Simulation summary

Y4GePTe2 (Cmmm) by r²SCAN => density 5.539 g/cm³, mean distance to the nearest neighbour 2.981 Å, lattice constant a 8.476 Å, lattice constant b 11.93 Å, lattice constant c 4.237 Å, mean distance from Y to its 6 nearest neighbours 2.991 Å
vanadium molybdenum carbide VMoC2 (P3m1, trigonal), (2,2) superlattice by GGA-PBEsol => density 7.328 g/cm³, mean distance to the nearest neighbour 2.125 Å, lattice constant a 2.868 Å, lattice constant c 10.88 Å, mean distance from Mo to its 6 nearest neighbours 2.179 Å, mean distance from V to its 6 nearest neighbours 2.107 Å